{"formula": "O2 interstitial in amorphous InGaZnO4", "case": "void-edge site that at charge 0 holds triplet O2 bound end-on to In, O–In = 2.63 Å, distal O not bonded to a metal", "xc": "HISS", "remark": "a learned potential made the glass; not checked against measurements, and a related check on crystals missed; one site in one model", "Ec − ε(2−/0) [eV]": 0.72, "Ec − ε(1−/0) [eV]": 0.62, "Ec − ε(2−/1−) [eV]": 0.81}
{"formula": "breakdown of Al(CH3)Cl2 already adsorbed on ruthenium (0001) into AlCl2* and CH3*", "xc": "harmonic transition-state theory on r2SCAN+rVV10//rev-vdW-DF2", "remark": "the same calculation in rev-vdW-DF2 missed its lab check on barriers; no saddle, as the path falls straight to the products", "log10 of the reverse rate coefficient in s⁻¹ per surface site at 300 °C, for unit coverages of the reacting species": 10.4, "log10 γ at 300 °C, γ = reaction probability per gas-surface collision": 0.0}